First-principles data

Task: estimate the PET-OMat-S (machine-learned potential) result for Sr2TiFeO6 [P4/mmm].
Answer: bulk modulus 139 GPa

Task: estimate the GGA-PBEsol result for zinc-blende AlP (uniaxial strain ε = +1.6% along [110]) (remark: without LO-TO splitting).
Answer: highest zone-center phonon 434 cm⁻¹
When unstrained AlP (zincblende, F-43m) is measured, the zone-centre TO phonon is 54.62 meV, or 440.5 cm⁻¹ (300 K).